According to r²SCAN+rVV10 on rev-vdW-DF2 geometries, an ordered monolayer of the phosphonic acid C4H11O3P (R-PO(OH)2 → RPO3* + H2, R = butyl) on unmodified platinum (111) (remark: not checked against measurements; a small difference, which magnifies errors) has a reaction energy ΔE_r per molecule inserted into the monolayer (from 3.75 to 4.28 molecules/nm², negative if downhill) of -0.6 eV and a reaction energy ΔE_r per molecule inserted into the monolayer (from 4.28 to 5.00 molecules/nm², negative if downhill) of -0.2 eV.